Calculated properties

formula, space group, theory, reflectance (450 nm) [%], reflectance (550 nm) [%], reflectance (633 nm) [%], reflectance (650 nm) [%]
Ba3Pd4Al7, C2/m, r2SCAN, 41, 46, 55, 57
Y4IrGe8, Pmm2, r2SCAN, 46, 46, 48, 49
Hf2TiNi2, P4/mbm, r2SCAN, 45, 55, 57, 57
Sr2PtZnN, P21/m, r2SCAN, 35, 35, 35, 35
SmAuGe, P63mc, r2SCAN, 49, 62, 67, 67
Er2Pt, Pnma, r2SCAN, 46, 52, 50, 50
Mn3Pt, P63/mmc, r2SCAN, 55, 53, 54, 54
Cu7Ga, Fm-3m, r2SCAN, 50, 66, 77, 80